At the harmonic phonons (r2SCAN+U, with PBEsol+U's Born charges) level, fresnoite-type O8Rb2V3 shows a one-dimensional root-mean-square displacement of oxygen at 298 K from r2SCAN+U of 0.145 angstrom and an average phonon frequency of O (r2SCAN+U) of 422 cm⁻¹.